Ca2LaTaO6 in Pc by HSE06 -> theoretical band gap Eg 5.76 eV
Fe₂TiGe (iron titanium germanide) in P4/mmm by HSE06 -> theoretical band gap Eg 0.00 eV
LiLa₂InS₅ (lithium lanthanum indium sulfide) in Cmc2₁ by r2SCAN -> theoretical band gap Eg 1.90 eV
RaCN2 in R-3m by r2SCAN -> theoretical band gap Eg 2.78 eV
intermetallic Ca₂Ag₃ZnAl₄ in P4̄m2 by r2SCAN -> theoretical band gap Eg 0.00 eV
anti-bixbyite Mg₃Sb₂ by HSE06 -> theoretical band gap Eg 1.77 eV; vs observed: Mg3Sb2 (P-3m1): band gap 0.8 eV
Tl₅CeSe₄ (thallium cerium selenide) in C2/m by HSE06 -> theoretical band gap Eg 0.78 eV
C₉H₁₂CuN₂O₇ in P1̄ by HSE06 -> theoretical band gap Eg 4.20 eV
Tl2ScPaSe4 in P2/m by r2SCAN+rVV10 -> theoretical band gap Eg 0.00 eV
Ru₄ZnSi₃ (ruthenium zinc silicide) in P4/mmm by r2SCAN -> theoretical band gap Eg 0.00 eV
Mg₃PuZr₂N₆ (magnesium plutonium zirconium nitride) in C2/m by HSE06 -> theoretical band gap Eg 1.75 eV
Ac₄N₂Se₂S in C2/m by HSE06 -> theoretical band gap Eg 1.75 eV
Na₂YbWO₄(PO₄) in Ibca by r2SCAN -> theoretical band gap Eg 1.03 eV
Pb₂TmSbO₆ in C2/m by HSE06 (remark: 4f levels left out) -> theoretical band gap Eg 3.42 eV
Sr2Ca3Mg in Cmmm by r2SCAN -> theoretical band gap Eg 0.00 eV
ErAcNpO₆ (erbium actinium neptunium oxide) in P3̄1c by HSE06 (remark: 4f levels left out) -> theoretical band gap Eg 3.94 eV
Pt₂IrO₆ (platinum iridium oxide) in C2/m by HSE06 -> theoretical band gap Eg 1.68 eV
RbKGeSe₂S in C2/m by HSE06 -> theoretical band gap Eg 2.40 eV
Sr2GaSbP in P21/m by HSE06 -> theoretical band gap Eg 0.00 eV
Li₄Y₃NpTe₈ (lithium yttrium neptunium telluride) in R3̄m by HSE06 -> theoretical band gap Eg 1.22 eV
Na₃NdTb₂Se₆ (sodium neodymium terbium selenide) in C2/m by HSE06 (remark: 4f levels left out) -> theoretical band gap Eg 2.56 eV
YbBr₂ (ytterbium bromide) in Pbcn by HSE06 -> theoretical band gap Eg 3.19 eV
Rb₂RhCl₂F₄ in I4/mmm by HSE06 -> theoretical band gap Eg 1.98 eV
C₄H₅EuN₂O₇S in P2₁/c by HSE06 -> theoretical band gap Eg 1.83 eV